hexagonal La2O3, Zr on the La site paired with Y on the La site, charge 0, spin 1/2, about Cs symmetry, nucleus: La with 7 O at 2.38 to 2.68 Å, 4.0 Å from the atom with the most spin, mean of 2 alike
functional: HSE06 hybrid DFT
remark: this charge is never the stable one; the isotropic part lacks core polarization
isotropic HFCC for lanthanum-139: 16.5 MHz
anisotropic ¹³⁹La hyperfine coupling constant b (A∥ = a + 2b): 0.43 MHz